According to scalar-relativistic PBE0, a free pair of neutral oxygen and manganese atoms (lowest electronic state found, head-on collision, by centre-of-mass energy) (remark: not checked against measurements) has a distance of closest approach at 1 eV of 1.259 Å, a distance of closest approach at 3 eV of 1.214 Å, a distance of closest approach at 10 eV of 1.100 Å, a distance of closest approach at 30 eV of 0.929 Å, a distance of closest approach at 100 eV of 0.721 Å and a distance of closest approach at 300 eV of 0.550 Å.

At the scalar-relativistic MP2 level, a free pair of neutral scandium and gold atoms (lowest electronic state found, head-on collision, by centre-of-mass energy) (remark: not checked against measurements) shows a distance of closest approach at 1 eV of 1.847 Å, a distance of closest approach at 3 eV of 1.758 Å, a distance of closest approach at 10 eV of 1.581 Å, a distance of closest approach at 30 eV of 1.358 Å and a distance of closest approach at 100 eV of 1.095 Å.

At the scalar-relativistic ωB97M-V level, an isolated pair of neutral S and Nb atoms (lowest electronic state found, head-on collision, by centre-of-mass energy) (remark: not checked against measurements) shows a distance of closest approach at 1 eV of 1.643 Å, a distance of closest approach at 3 eV of 1.593 Å, a distance of closest approach at 10 eV of 1.471 Å, a distance of closest approach at 30 eV of 1.284 Å, a distance of closest approach at 100 eV of 1.027 Å and a distance of closest approach at 300 eV of 0.783 Å.

At the scalar-relativistic CCSD(T) level, a free pair of neutral hydrogen and zirconium atoms (lowest electronic state found, head-on collision, by centre-of-mass energy) (remark: not checked against measurements) shows a distance of closest approach at 1 eV of 1.247 Å, a distance of closest approach at 3 eV of 1.152 Å, a distance of closest approach at 10 eV of 0.965 Å, a distance of closest approach at 30 eV of 0.749 Å, a distance of closest approach at 100 eV of 0.520 Å and a distance of closest approach at 300 eV of 0.3304 Å.